Relaxed structures from a DFT study of a Ga vacancy near the interface of Al2O3 on Ga-terminated GaAs(001)

They can include metastable forms and reference structures, such as a clean host or a free molecule. Learned potentials proposed many of the starting structures, and made any amorphous part.

A periodic cell (Al56As48Ga55H2O95, charge +1), relaxed in HSE06:
256
Lattice="11.3358 0 0 0 11.3358 0 -0.0466 0.1965 31.2178" pbc="T T T"
O 1.774 4.098 0.223
Ga 8.688 8.694 0.152
Ga 2.603 8.825 0.236
Ga 8.183 2.744 0.274
Ga 5.815 5.511 0.341
Ga 0.159 11.253 0.317
Ga 5.278 0.479 0.492
Ga 2.882 2.909 0.968
As 9.831 4.3 1.397
As 1.275 7.159 1.481
As 7.083 7.277 1.497
As 4.115 10.065 1.723
As 9.906 10.063 1.739
As 1.352 1.346 1.92
As 6.972 1.467 1.89
As 4.379 4.448 1.966
Ga 8.471 5.749 2.923
Ga 11.232 2.974 2.998
Ga 2.701 5.848 3.043
Ga 5.625 8.611 3.012
Ga 11.303 8.54 3.053
Ga 8.46 0.046 3.2
Ga 2.791 0.022 3.307
Ga 5.708 2.975 3.342
As 9.853 1.569 4.517
As 1.334 4.356 4.465
As 9.855 7.135 4.455
As 4.172 7.231 4.474
As 7.008 9.966 4.546
As 4.207 1.519 4.627
As 7.141 4.446 4.581
As 1.321 9.933 4.592
Ga 11.258 0.106 5.924
Ga 5.592 5.805 5.911
Ga 11.268 5.758 5.908
Ga 8.452 8.543 5.92
Ga 5.628 0.086 5.989
Ga 2.738 2.954 5.95
Ga 8.475 2.959 5.98
Ga 2.789 8.586 5.975
As 9.852 10.007 7.342
As 1.336 1.51 7.374
As 7.037 1.535 7.379
As 4.19 4.362 7.35
As 9.876 4.364 7.39
As 1.355 7.164 7.358
As 7.003 7.187 7.376
As 4.181 10.024 7.39
Ga 2.762 0.101 8.801
Ga 8.444 0.091 8.762
Ga 5.587 2.929 8.79
Ga 11.252 2.919 8.789
Ga 2.773 5.767 8.768
Ga 8.418 5.757 8.78
Ga 5.597 8.619 8.791
Ga 11.297 8.614 8.766
As 4.192 1.487 10.241
As 9.836 1.495 10.215
As 1.351 4.344 10.169
As 6.994 4.353 10.225
As 4.161 7.207 10.204
As 9.845 7.209 10.163
As 7.008 10.051 10.191
As 1.369 10.011 10.254
Ga 11.252 5.768 11.537
Ga 11.274 0.111 11.638
Ga 2.727 2.917 11.577
Ga 8.379 2.882 11.624
Ga 5.61 5.849 11.609
Ga 8.419 8.624 11.563
Ga 2.817 8.619 11.697
Ga 5.605 11.389 11.693
As 9.865 4.326 12.938
As 4.142 4.382 12.969
As 1.273 7.196 13.049
As 7.029 7.264 13.016
As 9.8 10.037 13.009
As 1.362 1.531 13.071
As 6.938 1.542 13.13
As 4.309 9.908 13.204
Ga 2.441 5.472 14.268
Ga 8.38 5.686 14.27
Ga 2.872 0.123 14.415
Ga 11.242 2.997 14.434
Ga 11.114 8.585 14.446
Ga 8.42 0.099 14.464
Ga 5.467 3.036 14.494
Ga 5.72 8.449 14.781
As 6.77 4.66 15.741
As 1.339 10.039 15.681
As 9.768 1.637 15.807
As 9.676 7.079 15.82
As 4.057 1.628 15.975
As 1.264 4.349 16.047
As 7.178 10.076 16.066
Ga 5.475 6.804 16.698
As 2.383 8.072 16.827
Ga 8.015 2.998 16.919
Ga 0.06 0.298 16.999
Ga 5.727 0.342 17.192
Ga 11.258 6.023 17.334
H 4.317 6.016 17.394
Ga 8.309 8.299 17.454
Ga 2.393 2.684 17.578
O 0.857 7.72 17.827
O 6.845 1.771 17.892
O 6.617 7.618 18.042
O 3.535 8.578 17.976
O 1.238 1.28 18.156
O 10.932 10.612 18.444
O 8.567 3.696 18.504
O 4.643 10.985 18.607
O 9.611 8.183 18.822
O 11.143 5.087 18.919
Al 0.09 8.967 18.911
O 2.882 3.765 19.019
O 1.763 9.952 19.435
Al 7.451 2.335 19.515
Al 3.491 9.615 19.459
Al 0.902 0.149 19.604
Al 9.922 3.801 19.687
Al 6.225 7.648 19.807
Al 1.272 4.717 20.042
Al 5.186 0.43 20.053
Al 4.382 3.652 20.143
O 6.279 3.701 20.091
O 9.095 2.167 20.21
O 6.883 0.624 20.275
O 0.291 3.117 20.259
O 5.289 6.207 20.332
O 1.915 6.459 20.29
O 7.718 6.851 20.341
O 6.245 9.289 20.514
O 4.368 1.931 20.609
Al 9.211 7.739 20.555
O 3.903 8.345 20.716
O 11.251 8.486 20.655
Al 7.178 5.197 20.789
O 9.014 4.722 20.947
Al 3.606 6.552 20.911
O 10.876 11.27 20.865
O 1.793 0.98 20.987
O 4.108 10.794 21.085
O 8.824 9.335 21.236
O 3.378 4.615 21.253
Al 7.423 10.474 21.27
Al 9.722 1.134 21.389
Al 0.604 6.955 21.475
Al 0.883 2.315 21.692
O 0.367 5.149 21.663
Al 10.474 9.782 21.699
Al 3.357 0.999 21.754
Al 4.931 9.282 21.996
O 10.005 6.999 22.071
O 8.543 0.271 22.255
Al 10.003 5.165 22.427
O 6.797 5.214 22.529
O 10.741 1.928 22.604
O 2.16 2.807 22.809
O 3.577 6.566 22.801
O 6.388 10.381 22.818
O 5.969 7.902 22.921
Al 3.038 4.474 23.011
O 1.083 7.617 23.044
O 6.691 2.111 23.286
Al 5.409 6.19 23.273
O 4.02 0.796 23.371
O 9.021 3.838 23.415
O 3.652 9.369 23.401
O 10.825 9.703 23.395
Al 7.232 3.804 23.534
O 4.677 4.393 23.605
Al 7.678 0.355 23.795
Al 2.686 7.86 23.765
Al 10.717 7.494 23.927
O 10.741 5.705 24.04
Al 6.912 9.001 23.977
Al 9.858 2.443 24.06
O 1.538 0.682 24.24
Al 5.337 1.577 24.256
Al 3.12 10.86 24.394
O 8.225 10.093 24.479
Al 0.45 10.654 24.54
Al 1.588 2.579 24.614
O 2.112 4.434 24.567
O 8.985 7.706 24.719
O 8.796 1.343 24.875
O 11.203 3.038 24.994
O 5.319 6.312 25.025
O 1.861 9.707 25.059
O 6.454 0.489 25.22
O 6.815 4.205 25.184
Al 5.022 4.458 25.38
Al 9.513 9.339 25.437
O 4.654 2.634 25.457
Al 10.908 4.749 25.457
O 2.419 7.17 25.458
O 11.16 8.164 25.6
O 6.051 8.972 25.578
O 10.608 10.763 25.823
O 4.036 11.388 25.866
Al 2.296 5.45 26.026
Al 1.441 8.451 26.243
Al 5.874 7.33 26.31
O 2.051 2.276 26.373
O 9.425 5.097 26.367
Al 5.661 10.535 26.387
Al 7.817 1.148 26.455
Al 8.997 7.086 26.497
Al 3.722 1.707 26.578
O 3.819 4.871 26.645
Al 7.621 4.568 26.726
O 0.685 5.209 26.751
O 7.362 6.505 26.779
O 7.953 2.78 27.055
O 8.918 8.911 27.066
O 4.665 7.24 27.586
Al 10.543 11.055 27.554
O 6.709 11.485 27.615
O 9.095 0.677 27.822
Al 0.878 2.282 27.769
O 6.096 4.53 27.827
O 2.133 8.999 27.786
O 4.842 9.849 27.847
O 0.708 0.537 28.011
O 10.697 3.152 28.002
O 9.949 6.903 28.004
Al 10.402 5.164 28.125
O 4.367 1.652 28.192
Al 4.556 5.544 28.267
Al 9.04 2.648 28.448
Al 3.79 8.529 28.414
O 11.032 9.687 28.526
O 8.66 4.503 28.784
Al 9.678 8.539 28.752
Al 4.837 11.305 28.793
Al 1.438 10.346 28.921
O 1.886 2.839 29.101
O 3.062 5.391 29.09
Al 7.714 11.45 29.225
Al 6.984 4.86 29.316
O 3.036 11.294 29.296
Al 3.156 1.721 29.517
O 0.123 5.349 29.586
O 5.715 6.035 29.748
O 8.437 9.832 29.707
Al 1.743 4.584 29.767
O 8.309 1.842 29.895
O 3.579 8.49 30.094
O 6.026 11.45 30.09
H 10.81 0.964 30.397
O 9.802 7.72 30.469
O 1.203 10.14 30.709
O 6.928 4.232 30.949
O 3.956 1.973 31.042
Ga 10.882 6.262 31.138

A periodic cell (Al56As48Ga55H2O95, net moment 1 μB), relaxed in HSE06:
256
Lattice="11.3358 0 0 0 11.3358 0 -0.0466 0.1965 31.2178" pbc="T T T"
O 1.797 4.149 0.193
Ga 8.69 8.704 0.163
Ga 2.609 8.83 0.211
Ga 8.172 2.764 0.284
Ga 5.794 5.544 0.336
Ga 0.156 11.26 0.297
Ga 5.268 0.497 0.471
Ga 2.878 2.933 0.936
As 9.825 4.317 1.39
As 1.274 7.178 1.473
As 7.074 7.295 1.497
As 4.108 10.08 1.699
As 9.906 10.08 1.737
As 1.342 1.372 1.889
As 6.956 1.476 1.885
As 4.366 4.465 1.96
Ga 8.46 5.761 2.918
Ga 11.219 2.986 2.99
Ga 2.688 5.861 3.041
Ga 5.61 8.632 3.004
Ga 11.296 8.553 3.05
Ga 8.447 0.058 3.195
Ga 2.775 0.039 3.28
Ga 5.693 2.987 3.336
As 9.839 7.148 4.446
As 9.837 1.585 4.506
As 1.315 4.37 4.455
As 4.154 7.255 4.463
As 6.99 9.981 4.538
As 4.186 1.528 4.61
As 7.124 4.461 4.571
As 1.31 9.954 4.577
Ga 11.241 0.119 5.914
Ga 2.716 2.962 5.937
Ga 5.571 5.826 5.897
Ga 11.245 5.766 5.906
Ga 8.426 8.551 5.913
Ga 5.603 0.096 5.983
Ga 8.457 2.973 5.974
Ga 2.766 8.605 5.973
As 4.161 4.386 7.32
As 1.323 7.18 7.346
As 9.828 10.017 7.319
As 1.312 1.524 7.361
As 7.012 1.549 7.363
As 9.853 4.375 7.388
As 6.98 7.196 7.37
As 4.157 10.039 7.391
Ga 8.422 0.099 8.743
Ga 2.735 0.122 8.803
Ga 11.232 2.927 8.791
Ga 5.563 2.964 8.76
Ga 2.734 5.771 8.754
Ga 8.393 5.769 8.788
Ga 5.561 8.614 8.793
Ga 11.252 8.62 8.76
As 9.81 1.497 10.199
As 4.142 1.573 10.205
As 1.308 4.365 10.168
As 6.969 4.356 10.22
As 4.122 7.189 10.19
As 9.818 7.208 10.174
As 1.326 10.019 10.225
As 6.988 10.057 10.164
Ga 5.587 0.145 11.582
Ga 11.238 0.107 11.635
Ga 8.37 2.89 11.621
Ga 2.698 2.989 11.618
Ga 5.528 5.79 11.617
Ga 11.229 5.774 11.582
Ga 8.382 8.624 11.567
Ga 2.718 8.57 11.664
As 1.297 1.565 13.042
As 9.816 4.332 12.97
As 6.958 7.233 12.989
As 4.233 10.007 12.975
As 9.792 10.005 13.013
As 6.936 1.53 13.1
As 4.053 4.446 13.056
As 1.259 7.142 13.086
Ga 8.332 5.718 14.303
Ga 2.807 11.423 14.309
Ga 5.399 2.976 14.432
Ga 11.242 3.034 14.485
Ga 11.064 8.473 14.471
Ga 5.663 8.692 14.497
Ga 8.41 11.398 14.46
Ga 2.652 5.794 14.623
As 1.247 10.05 15.548
As 6.787 4.507 15.734
As 9.773 1.579 15.819
As 4.072 1.47 15.85
As 9.665 6.972 15.867
As 4.163 7.373 15.925
As 7.161 9.978 16.029
As 1.313 4.293 16.069
Ga 8.019 2.859 16.947
Ga 0.082 0.23 17.001
O 3.477 8.619 16.957
Ga 5.727 0.254 17.151
Ga 5.65 6.071 17.319
Ga 0.024 5.974 17.383
Ga 2.506 2.517 17.46
Ga 8.267 8.157 17.489
O 0.753 7.555 17.811
O 6.826 1.666 17.912
O 1.31 1.175 18.134
O 6.607 7.52 18.152
O 11.034 10.495 18.441
O 8.504 3.616 18.523
H 5.053 5.305 18.529
O 4.73 10.642 18.513
Al 3.514 9.174 18.631
O 3.459 3.382 18.689
Al 0.115 8.793 18.804
O 9.534 8.172 18.869
O 11.064 4.999 18.976
O 1.972 9.789 19.201
Al 1.076 11.296 19.53
Al 7.424 2.223 19.564
Al 9.857 3.76 19.691
O 4.188 7.864 19.698
Al 6.051 7.653 19.936
Al 4.481 3.325 20.079
Al 5.302 11.225 20.058
O 6.956 0.474 20.247
O 9.108 2.134 20.241
O 6.33 3.61 20.222
Al 1.05 4.756 20.215
O 0.359 3.086 20.346
O 1.856 6.408 20.321
O 7.64 6.852 20.393
O 4.54 1.597 20.555
Al 9.12 7.735 20.56
O 0.02 8.515 20.626
O 6.25 9.333 20.649
Al 3.612 6.391 20.736
O 10.978 11.259 20.827
Al 7.183 5.175 20.895
O 1.919 0.83 20.975
O 3.314 4.463 21.029
O 9.018 4.723 20.964
O 5.413 6.173 20.98
O 8.885 9.342 21.272
O 4.209 10.527 21.27
Al 9.816 1.106 21.38
Al 7.539 10.486 21.35
Al 0.595 7.011 21.493
Al 10.563 9.769 21.647
Al 3.51 0.748 21.686
Al 0.991 2.154 21.681
O 0.296 5.213 21.771
O 9.983 7.068 22.074
O 8.638 0.292 22.3
Al 5.165 9.409 22.333
Al 9.936 5.209 22.469
O 10.836 1.841 22.63
O 3.507 6.592 22.633
O 7.027 5.228 22.667
O 2.154 2.826 22.801
Al 3.043 4.45 22.862
O 6.556 10.426 22.943
Al 5.472 6.2 22.998
O 6.119 7.961 22.992
O 1.071 7.651 23.067
O 6.738 2.086 23.289
O 4.047 0.723 23.368
O 9.093 3.799 23.443
O 4.711 4.398 23.377
O 10.848 9.716 23.376
O 3.725 9.299 23.526
Al 7.309 3.76 23.577
Al 2.711 7.793 23.741
Al 7.728 0.383 23.832
Al 10.69 7.586 23.88
Al 9.948 2.414 24.053
O 10.625 5.808 24.089
Al 7.233 8.868 24.119
Al 5.351 1.559 24.218
O 1.568 0.712 24.256
Al 3.122 10.854 24.436
O 2.211 4.48 24.507
Al 0.452 10.705 24.521
Al 1.642 2.638 24.588
O 8.314 10.206 24.625
O 8.834 7.825 24.693
O 5.24 6.321 24.831
O 8.834 1.401 24.913
O 11.256 3.098 24.979
O 1.829 9.736 25.064
O 6.74 4.157 25.185
Al 4.947 4.493 25.175
O 6.468 0.538 25.257
O 4.556 2.658 25.312
O 2.391 7.181 25.446
Al 10.863 4.787 25.455
Al 9.565 9.387 25.535
O 11.085 8.187 25.593
O 6.131 8.958 25.586
O 10.666 10.798 25.863
O 4.057 11.398 25.881
Al 2.313 5.454 25.997
Al 5.792 7.292 26.172
Al 1.408 8.465 26.215
O 2.065 2.323 26.367
O 9.38 5.104 26.392
Al 5.704 10.522 26.37
Al 7.831 1.168 26.467
Al 3.738 1.741 26.534
Al 8.922 7.096 26.517
O 3.872 4.888 26.576
Al 7.547 4.554 26.702
O 0.691 5.226 26.71
O 7.287 6.48 26.681
O 7.946 2.798 27.088
O 8.897 8.902 27.103
O 4.65 7.239 27.517
Al 10.577 11.112 27.587
O 6.719 11.488 27.635
O 9.106 0.698 27.84
Al 0.894 2.324 27.754
O 2.129 9.011 27.754
O 4.859 9.848 27.828
O 6.119 4.524 27.88
O 0.74 0.577 28.033
O 10.699 3.171 28.003
O 9.896 6.905 28.014
O 4.39 1.687 28.149
Al 10.364 5.169 28.148
Al 4.586 5.546 28.219
Al 3.795 8.531 28.37
Al 9.042 2.671 28.473
O 11.038 9.709 28.52
Al 4.876 11.33 28.741
Al 9.681 8.557 28.768
O 8.691 4.507 28.87
Al 1.474 10.364 28.903
O 3.078 5.399 29.021
O 1.904 2.867 29.089
Al 7.723 11.465 29.239
O 3.072 11.315 29.262
Al 7.001 4.882 29.35
Al 3.181 1.743 29.477
O 0.139 5.383 29.566
Al 1.762 4.616 29.733
O 5.729 6.076 29.743
O 8.447 9.849 29.722
O 8.309 1.853 29.913
O 3.554 8.484 30.05
O 6.027 11.469 30.081
H 10.783 0.953 30.378
O 9.816 7.739 30.476
O 1.224 10.168 30.689
O 3.956 1.997 31.017
O 6.905 4.25 30.977
Ga 10.897 6.27 31.135

A periodic cell (Al56As48Ga55H2O95, charge -1), relaxed in HSE06:
256
Lattice="11.3358 0 0 0 11.3358 0 -0.0466 0.1965 31.2178" pbc="T T T"
O 1.733 4.087 0.231
Ga 8.675 8.687 0.153
Ga 2.589 8.813 0.219
Ga 8.166 2.746 0.259
Ga 5.798 5.514 0.308
Ga 0.146 11.247 0.296
Ga 5.268 0.473 0.48
Ga 2.863 2.907 0.964
As 9.816 4.297 1.373
As 1.257 7.156 1.457
As 7.064 7.274 1.478
As 4.102 10.06 1.693
As 9.897 10.062 1.724
As 1.333 1.339 1.901
As 6.96 1.467 1.869
As 4.365 4.456 1.938
Ga 8.458 5.748 2.901
Ga 11.217 2.975 2.975
Ga 2.686 5.855 3.02
Ga 11.293 8.537 3.034
Ga 5.608 8.617 2.991
Ga 8.449 0.05 3.18
Ga 5.696 2.98 3.314
Ga 2.783 11.354 3.281
As 1.318 4.364 4.43
As 9.842 7.135 4.424
As 4.146 7.248 4.441
As 9.838 1.576 4.486
As 7.127 4.449 4.549
As 6.992 9.975 4.514
As 4.197 1.522 4.589
As 1.315 9.931 4.559
Ga 11.253 0.11 5.882
Ga 2.73 2.963 5.911
Ga 5.572 5.823 5.862
Ga 11.255 5.763 5.89
Ga 8.436 8.55 5.886
Ga 5.618 0.098 5.968
Ga 8.466 2.967 5.958
Ga 2.77 8.597 5.969
As 1.328 1.517 7.311
As 7.028 1.548 7.348
As 4.174 4.391 7.286
As 1.327 7.176 7.338
As 6.982 7.194 7.316
As 9.844 10.014 7.282
As 9.864 4.373 7.362
As 4.172 10.039 7.363
Ga 8.458 0.098 8.72
Ga 11.259 2.917 8.747
Ga 5.589 2.992 8.737
Ga 2.758 5.774 8.739
Ga 8.385 5.773 8.742
Ga 2.755 0.138 8.768
Ga 5.592 8.618 8.757
Ga 11.246 8.621 8.751
As 1.334 4.347 10.118
As 9.774 7.212 10.137
As 7.038 10.037 10.121
As 9.838 1.512 10.164
As 4.17 1.595 10.151
As 6.991 4.383 10.204
As 4.171 7.193 10.153
As 1.34 10.038 10.175
Ga 5.667 0.185 11.486
Ga 11.181 5.731 11.477
Ga 11.263 0.123 11.605
Ga 8.412 2.918 11.6
Ga 2.754 3.015 11.595
Ga 5.574 5.832 11.638
Ga 2.759 8.598 11.588
Ga 8.362 8.602 11.614
As 4.303 10.067 12.843
As 1.238 7.118 12.87
As 6.983 1.547 13.029
As 1.338 1.594 12.989
As 9.831 4.353 12.977
As 4.12 4.453 13.04
As 9.811 10.023 12.978
As 6.947 7.247 13.114
Ga 2.891 0.143 14.193
Ga 11.175 8.497 14.316
Ga 5.56 3.035 14.44
Ga 8.326 5.652 14.425
Ga 2.633 5.863 14.449
Ga 8.42 11.419 14.43
Ga 11.302 3.043 14.464
Ga 5.617 8.84 14.553
As 1.649 9.764 15.397
As 3.471 7.968 15.614
As 4.172 1.481 15.783
As 9.965 1.455 15.781
As 9.844 7.025 15.819
As 6.772 4.527 15.884
As 1.411 4.327 16.014
As 7.208 10.036 16.038
Ga 8.161 2.849 16.873
Ga 0.392 11.392 16.91
Ga 5.789 0.309 17.224
Ga 2.64 2.522 17.418
Ga 0.14 5.988 17.377
Ga 8.441 8.129 17.463
O 6.966 1.7 17.907
Ga 3.054 7.217 17.866
O 1.12 7.55 17.928
O 6.799 7.787 18.018
O 1.424 1.149 18.097
H 3.203 5.686 18.061
O 11.182 10.43 18.372
O 8.703 3.591 18.465
O 3.54 3.401 18.687
O 4.72 11.081 18.657
O 9.786 8.023 18.856
O 4.26 8.162 18.908
Al 0.281 8.788 18.91
O 11.228 5.086 18.999
O 2.003 9.857 19.445
Al 7.532 2.361 19.502
Al 6.033 7.703 19.584
Al 1.065 11.358 19.553
Al 9.966 3.844 19.709
Al 3.675 9.539 19.869
Al 5.236 0.484 20.118
Al 4.477 3.592 20.11
O 6.365 3.709 20.103
O 6.946 0.604 20.323
Al 1.22 4.807 20.283
O 7.583 6.903 20.322
O 9.108 2.264 20.351
O 0.368 3.165 20.364
O 1.907 6.536 20.398
O 5.245 6.18 20.475
Al 9.107 7.696 20.499
O 6.116 9.243 20.623
O 0.069 8.582 20.703
O 4.488 1.953 20.836
Al 7.118 5.267 20.782
O 10.904 11.29 20.77
O 9.031 4.849 20.907
O 1.864 0.902 20.99
Al 3.596 6.617 20.994
O 3.15 4.495 21.101
O 8.827 9.34 21.114
O 4.189 10.81 21.191
O 3.7 8.374 21.326
Al 7.4 10.417 21.269
Al 9.736 1.101 21.387
Al 0.6 7.071 21.533
Al 10.467 9.802 21.622
Al 0.92 2.201 21.695
Al 3.396 0.999 21.838
O 0.323 5.263 21.778
O 9.975 7.111 22.073
Al 5.033 9.23 22.24
O 8.605 0.192 22.279
Al 9.945 5.245 22.429
O 10.781 1.835 22.632
O 6.84 5.196 22.55
O 2.179 2.738 22.823
O 3.55 6.387 22.874
O 6.494 10.306 22.906
Al 3.039 4.435 22.951
O 1.087 7.649 23.122
O 6.046 7.843 23.067
O 6.709 2.057 23.277
Al 5.442 6.137 23.262
O 9.034 3.823 23.372
O 10.791 9.696 23.361
O 4.007 0.746 23.472
Al 7.243 3.754 23.503
O 4.695 4.277 23.533
O 3.755 9.335 23.685
Al 7.679 0.324 23.79
Al 2.738 7.815 23.751
Al 10.67 7.596 23.878
Al 9.869 2.432 24.03
O 10.607 5.806 24.069
Al 7.134 8.862 24.1
O 1.513 0.688 24.275
Al 5.346 1.571 24.258
O 2.12 4.415 24.535
Al 0.402 10.676 24.516
Al 3.102 10.832 24.509
Al 1.581 2.573 24.61
O 8.253 10.17 24.62
O 8.81 7.798 24.701
O 8.785 1.374 24.872
O 11.196 3.073 24.967
O 5.273 6.231 25.024
O 1.77 9.738 25.114
O 6.434 0.485 25.24
O 6.798 4.156 25.156
Al 4.985 4.408 25.336
Al 10.868 4.777 25.422
O 4.648 2.608 25.471
O 2.379 7.163 25.465
Al 9.507 9.365 25.524
O 11.05 8.161 25.606
O 6.119 8.922 25.635
O 10.606 10.776 25.851
Al 2.279 5.435 25.991
O 4.014 11.364 25.972
Al 1.379 8.437 26.227
Al 5.834 7.283 26.291
Al 7.804 1.135 26.434
O 2.043 2.282 26.383
O 9.393 5.087 26.366
Al 5.671 10.492 26.386
Al 8.954 7.078 26.506
Al 3.716 1.703 26.6
O 3.789 4.83 26.634
Al 7.588 4.537 26.694
O 0.659 5.211 26.719
O 7.329 6.465 26.766
O 7.935 2.764 27.061
O 8.883 8.883 27.112
O 4.623 7.201 27.566
Al 10.546 11.071 27.575
O 6.692 11.473 27.629
O 9.082 0.668 27.826
Al 0.875 2.279 27.77
O 6.084 4.499 27.823
O 2.109 8.973 27.775
O 4.859 9.807 27.867
O 0.712 0.536 28.028
O 10.688 3.139 27.996
O 9.93 6.885 28.002
Al 10.39 5.146 28.109
O 4.37 1.668 28.213
Al 4.543 5.505 28.244
Al 9.028 2.639 28.445
Al 3.773 8.506 28.396
O 11.021 9.679 28.519
O 8.664 4.486 28.801
Al 9.67 8.525 28.761
Al 4.856 11.302 28.759
Al 1.445 10.33 28.904
O 1.872 2.817 29.117
O 3.087 5.329 29.123
Al 7.707 11.444 29.224
Al 6.982 4.853 29.298
O 3.045 11.276 29.273
Al 3.152 1.701 29.519
O 0.126 5.342 29.563
O 5.725 6.044 29.717
O 8.432 9.832 29.716
Al 1.735 4.56 29.773
O 8.301 1.834 29.893
O 3.541 8.445 30.075
O 6.02 11.445 30.086
H 10.785 0.952 30.379
O 9.793 7.712 30.466
O 1.199 10.142 30.691
O 6.903 4.224 30.931
O 3.937 1.962 31.048
Ga 10.877 6.246 31.122
